{"compound": "molybdenum thermal ALD on the Mo(110) surface by alternating Mo(C6H6)(CO)3 and N2H4 pulses", "system": "doses: 10 Pa for 2 s then 100 Pa for 10 s, with 5 s purges", "method": "a mean-field microkinetic model on r2SCAN+rVV10//rev-vdW-DF2 (worse than guessing on published processes)", "remark": "this model missed its lab check; the model has no sink for the precursor's carbon, so any that stays limits growth; saturation is unsure, as dense layers rebuild the surface; no growth of Mo, with solid MoN favoured; that may be false, as this functional puts deposition too far uphill; not yet steady; the lack of growth may be false, as a ligand can't leave in the model", "net number of Mo atoms deposited per unit area per cycle at 100 °C [atoms/nm²]": 0.00}
{"compound": "melt-quenched amorphous InGaZnO4 (quench rate 270 K/ps)", "system": "In atom (with a share of the trapped electrons; neighbours O at 2.11, 2.14, 2.16 and 2.19 Å; nearest metal In at 2.85 Å; 4.11 Å from the defect) at interstitial H (charge -1; as a hydroxyl; nearest metals Ga at 2.2 Å, In at 2.6 Å, In at 2.6 Å, Zn at 2.9 Å and In at 3.4 Å)", "method": "LAK ΔSCF on r2SCAN geometries", "remark": "not checked against measurements; a learned potential made the glass; it may ionize in a larger cell; metals trap two of the electrons, and in HSE06 such forms are almost never as stable as charge +1; without the cell's charged background, about 0.2 eV higher per unit of positive charge", "In 3d BE shift vs. mean In BE of the defect-free film [eV]": -0.33}
{"compound": "CH adsorbate on the Al/Sc-terminated Al3Sc(111) facet", "method": "r2SCAN+rVV10//rev-vdW-DF2", "remark": "the same calculation in rev-vdW-DF2 missed its lab check", "ΔE_form (ref. CH4(g) and H2(g)) [eV]": 1.31}
{"compound": "α-quartz silica", "space_group": "P3221, trigonal", "system": "Ga_Si–N_O complex, charge +1, spin 1/2, about C1 symmetry, nucleus: Si with 3 O at 1.59 to 1.63 Å and 1 N at 1.82 Å, 1.82 Å from the atom with the most spin", "method": "hybrid DFT (HSE06)", "remark": "the isotropic part lacks core polarization", "Fermi-contact hyperfine coupling a for silicon-29 [MHz]": 17.9, "silicon-29 dipolar hyperfine coupling constant (A∥ − A_iso)/2 [MHz]": -1.16}
{"compound": "amorphous In-Ga-Zn oxide (In:Ga:Zn = 1:3:6)", "system": "Zn atom (bonded to 4 O; 3.79 Å from the defect) at an O vacancy holding one H (charge +1; as H on metal; the missing O was bonded to 1 In, 2 Ga and 1 Zn; nearest metals Ga at 1.8 Å, Zn at 1.9 Å, In at 2.6 Å, Ga at 2.9 Å and Ga at 3.3 Å)", "method": "DFT (r2SCAN)", "remark": "not checked against measurements; a learned potential made the glass; includes a lasting rearrangement of the glass; without the cell's charged background, about 0.2 eV higher per unit of positive charge; with the core hole its sign may differ", "initial-state contribution to the Zn 1s binding energy shift from the average over Zn atoms in the defect-free film [eV]": 0.69, "Zn 1s binding energy shift without final-state effects, relative to the same atom in the absence of the defect [eV]": 0.23}
{"compound": "the reaction IrF6* → IrF5* + F* on Si-terminated IrSi(011) (axes b < a < c)", "method": "harmonic transition-state theory on optB88-vdW//rev-vdW-DF2", "remark": "the same calculation in rev-vdW-DF2 missed its lab check on barriers; it probably has a faster way to split; the saddle is mainly another motion than the bond's breaking", "log10 of the forward rate coefficient in s⁻¹ at 200 °C": 10.9, "log10 of the forward rate coefficient in s⁻¹ at 300 °C": 11.2, "log10 of the forward rate coefficient in s⁻¹ at 400 °C": 11.4, "log10 kb (s⁻¹ per site, unit coverages) at 300 °C": -11.4, "log10 of the reactive sticking probability at 300 °C": 0.0}
{"compound": "silicon-I", "system": "Au_Si–O_i complex, charge 0, Cs symmetry, local vibrational mode: the highest of 2, an asymmetric Si-O-Si stretch", "method": "HSE06 at r2SCAN's lattice", "ω_harm (64-site cell, 1 k-point) [1/cm]": 1086}
{"compound": "amorphous Ga-Zn oxide (Ga:Zn = 1:2)", "system": "Ga atom (bonded to 4 O; 2.86 Å from the defect) at an O vacancy (charge +2; the missing O was bonded to 1 Ga and 2 Zn; nearest metals Zn at 2.5 Å, Zn at 2.5 Å, Ga at 2.9 Å, Ga at 3.1 Å and Ga at 3.4 Å)", "method": "LAK on r2SCAN geometries", "remark": "such values missed their lab check; a learned potential made the glass; includes a lasting rearrangement of the glass", "nuclear quadrupole coupling constant C_Q of ⁷¹Ga [MHz]": -33.3}
{"compound": "dissociative ionization of gaseous ReF by electron impact to give Re + F⁺ + 2 e⁻", "method": "CCSD(T)//ωB97X-D3(BJ)", "remark": "not checked against measurements; includes a large, rough spin-orbit shift; a ground state's spin is unsure", "thermodynamic energy threshold E_thr at 0 K [eV]": 21.63}
{"compound": "electron-impact cracking of SiClBrI2 gas to SiBrI2⁺ + Cl + 2e⁻", "method": "B2GP-PLYP-D3(BJ)//ωB97X-D3(BJ)", "remark": "not checked against measurements", "thermodynamic energy threshold E_thr at 0 K [eV]": 11.56}
{"compound": "a parallel bilayer of BN in Ab Bc stacking", "system": "under a vertical pressure of 8 GPa, sites lettered from the bottom, anions in capitals", "method": "HSE06 on r2SCAN+rVV10 geometries", "remark": "not checked against measurements", "difference in mean electrostatic potential at the atomic sites (upper layer minus lower) [mV]": 277.2}
{"compound": "monoclinic HfO2", "space_group": "P21/c", "system": "Cd on Hf's site, net spin 0 μB at charge 0 and 1 μB at charge -1", "method": "DD-r2SCAN", "remark": "a lower electronic state was found; one charge is never the lowest (negative U); one vibration describes it poorly; the host also self-traps holes; such barriers missed their lab check, and real ones can be far lower", "classical h⁺ capture barrier (CCD curve crossing, q_initial = -1) [eV]": 0.26}
{"compound": "SiH2CH3/RhSi(011) (MnP-type, Si-terminated, axes b < a < c)", "method": "rev-vdW-DF2", "d(Si_ads–Rh_surf), shortest [Å]": 2.38, "d(H_ads–Rh_surf), shortest [Å]": 1.79, "r(C–H) within the adsorbate [Å]": 1.10, "r(C–Si) within the adsorbate [Å]": 1.88, "largest Si-H bond length inside the adsorbate [Å]": 1.66}
{"compound": "a-Si3N4 surface bearing 4.3 NH2 groups and 4.3 NH groups per nm²", "system": "reaction N-H* + Hf(MeCp)2Me(OMe) → N-Hf(MeCp)2Me* + MeOH (Hf(MeCp)2Me(OMe) = methoxo(methyl)bis(methylcyclopentadienyl)hafnium) at a full inhibitor layer of acetylacetone (enol) (bound by Hacac + NH2* → C5H7O2* + NH3; 3.4 per nm²), 1.16 nm² surface unit cell, gas-phase pressure of 10 Pa", "method": "transition-state theory on r2SCAN+rVV10", "remark": "not checked against measurements; from a constrained structure, not a true saddle; its edge-sharing tetrahedra may be unusually reactive; one patch of a glass that a learned potential made; the slab has a lower form; with estimated vibrations", "log10 of the attempt frequency for reaction from the adsorbed state in s⁻¹ at 250 °C": 9.8, "log10(k/s⁻¹) from the adsorbed state at 250 °C": -71.3}
{"compound": "gas-phase reaction Sn(OAc)2 → Sn(OAc) + OAc", "method": "ωB97M(2)//PBE0-D3(BJ)", "remark": "not checked against measurements", "bond dissociation enthalpy (BDE) at 298 K [kJ mol⁻¹]": 413.5}
{"compound": "(2,4-dimethylpentadienyl)(ethylcyclopentadienyl)ruthenium adsorbed on bare Cu(111)", "system": "coverage 0.67 per nm², intact", "method": "r2SCAN+rVV10", "deformation energy of the substrate [eV]": 0.01, "E(adsorbate in adsorbed geometry) − E(relaxed free adsorbate) [eV]": 0.04, "interaction energy between the deformed adsorbate and the deformed surface [eV]": -1.21, "non-local van der Waals contribution to the adsorption energy [eV]": -0.72}
{"compound": "Hf0.5Zr0.5O2:Ca (Pca2₁, 3.12% cation-site substitution, 1.56% of O sites vacant for charge balance)", "system": "no applied stress, random alloy modelled by one Zr16Hf15CaO63 SQS, single-domain, axis convention: 1 the longest axis, 3 parallel to P on the fluorite-referenced branch", "method": "r2SCAN+rVV10", "remark": "not checked against measurements", "stiffness tensor element c11 [GPa]": 378, "stiffness tensor element c22 [GPa]": 388, "stiffness tensor element c33 [GPa]": 384, "stiffness tensor element c23 [GPa]": 128, "stiffness tensor element c13 [GPa]": 118, "stiffness tensor element c12 [GPa]": 150}
{"compound": "Co6 cluster on Ru(0001)", "system": "lowest-lying isomer found, unreacted with the support", "method": "RPBE", "remark": "the same calculation in r2SCAN+rVV10 missed its lab check", "per-atom dissociation energy of the supported cluster into isolated adatoms [eV]": 0.39, "dissociation energy for loss of one atom as an isolated adatom [eV]": 0.66, "ΔE per atom relative to bulk metal [eV]": 0.42, "Eb/n relative to isolated gas-phase atoms (positive = bound) [eV]": 3.93, "ΔE of fission into supported clusters of size 4 and 2 [eV]": 1.17, "ΔE of fission into supported clusters of size 3 and 3 [eV]": 0.82}
{"compound": "MoN", "space_group": "Pnma", "system": "Ni on N's site", "method": "RPBE on r2SCAN geometries", "remark": "not checked against measurements; the perfect host can distort, which makes this less sure", "Ni impurity formation energy, referenced to bulk Ni and N2 [eV]": 3.25}
{"compound": "bare tungsten(110)", "system": "reaction Hf(NMe2)4 → C8H23HfN4* + H* (by C-H scission; Hf(NMe2)4 = tetrakis(dimethylamido)hafnium) at a full inhibitor layer of chlorotrimethylsilane (bound by SiMe3Cl → SiC3H9* + Cl*; 2.0 per nm²), less one molecule per cell,, 1.48 nm² surface unit cell", "method": "r2SCAN+rVV10", "remark": "not checked against measurements; an unconfirmed saddle; the inhibitors move aside, over an unknown barrier", "TS energy relative to separated reactants [eV]": -2.01, "activation energy from the adsorbed state [eV]": 0.41, "ΔETS, inhibited minus uninhibited surface, each at its best site [eV]": 1.61}
{"compound": "H atom transfer from adsorbed AlH(CH3)2Cl to the Al-terminated Al3Ti(110) surface, leaving Al(CH3)2Cl*", "method": "r2SCAN+rVV10//rev-vdW-DF2", "remark": "the same calculation in rev-vdW-DF2 missed its lab check; no saddle was found on the path; the top lies below the separated reactants or products", "maximum energy along the proposed reaction path, relative to the adsorbed reactant [eV]": 0.06}
{"compound": "a rearranged form of fluorinated rutile TiO2(110), with terminal F and bridging F, after replacing 1.7 O per nm² by 2 F each", "system": "1.15 nm² cell", "method": "r2SCAN+rVV10", "remark": "a rebuilt layer, which a real surface needn't reach; sensitive to the slab's thickness", "vacuum level shift relative to the unmodified surface, referenced to the electrostatic potential deep in the slab [eV]": -0.02}
{"compound": "Ge(GeH3)2(OH)-GeH3 + F⁻ reaction in water (Ge-Ge cleavage, Ge cluster model)", "system": "3 extra explicit H2O, [etchant] = 1 M, direct route, no adduct", "method": "LC-ωPBE-D3(BJ)/SMD//B3LYP-D4", "remark": "this method missed its lab check; the change with temperature is unreliable; ωB97M-V's barriers for Ge and SiGe are far above those from measured etch rates", "base-10 logarithm of the per-bond Eyring rate in s⁻¹ at 80 °C and an etchant concentration of 1 mol L⁻¹": -9.8}
{"compound": "cadmium telluride (CdTe)", "space_group": "F-43m, cubic", "system": "pure shear stress on the (111) plane in the [1-10] direction", "method": "DFT (r2SCAN)", "strain perpendicular to the slip plane at a shear strain of 1.4% [%]": 0.0, "strain perpendicular to the slip plane at a shear strain of 3.5% [%]": 0.0, "strain perpendicular to the slip plane at a shear strain of 7% [%]": 0.0, "strain perpendicular to the slip plane at a shear strain of 10.5% [%]": 0.0, "strain perpendicular to the slip plane at a shear strain of 14% [%]": -0.1, "strain perpendicular to the slip plane at a shear strain of 17.5% [%]": -0.3}